DFT results

gas-phase reaction SiH3OH → SiHOH + H2 / rev-vdW-DF2//PBE0-D3(BJ) (remark: not checked against measurements) / reaction enthalpy at 298 K: 168.0 kJ mol⁻¹
bimolecular gas-phase exchange BF3 + AlCl3 → BClF2 + AlCl2F / PW6B95-D3(BJ)//ωB97X-D3(BJ) (remark: not checked against measurements) / enthalpy of reaction at 298 K: 42.8 kJ mol⁻¹